DFT results

bare Cu(111) surface, Al atom (bonded to 3 H and N, and to 3 Cu of the surface) of intact adsorbed AlH3(NMe3), adsorbed at an areal density of 1.14/nm² | r2SCAN ΔSCF on r2SCAN+rVV10 geometries (remark: not checked against measurements; at best metastable, as a reacted form is lower) | core-level Al 2p3/2 binding-energy shift (relative to Al bonded to 3 H and N in gaseous AlH3(NMe3), after adding the adsorbate-free surface's work function): -0.32 eV | initial-state part of the Al 2p3/2 shift (relative to Al bonded to 3 H and N in gaseous AlH3(NMe3), after adding the adsorbate-free surface's work function): 2.54 eV | final-state (screening) part of the Al 2p3/2 shift (relative to Al bonded to 3 H and N in gaseous AlH3(NMe3), after adding the adsorbate-free surface's work function): -2.86 eV
bare 2×2 adatom–rest-atom reconstructed (111) face of Si, Al atom (in C2H6Al; bonded to 2 C, and to 2 Si of the surface) of reacted AlMe3 (split into C2H6Al (on Si) and CH3 (on Si)), adsorbed at an areal density of 0.65/nm² | r2SCAN ΔSCF on r2SCAN+rVV10 geometries (remark: not checked against measurements; the real surface's full reconstruction is left out; other products may be lower) | aluminum 2p3/2 core-electron binding energy shift (ΔCEBE) from Al bonded to 3 C in an isolated Al(CH₃)₃ molecule: -2.46 eV | initial-state component of the Al 2p3/2 core-level shift (CLS) with respect to Al bonded to 3 C in the free AlMe3 molecule: 0.27 eV | final-state term of the Al 2p3/2 CLS (total minus initial-state part) relative to Al bonded to 3 C in gaseous AlMe3: -2.73 eV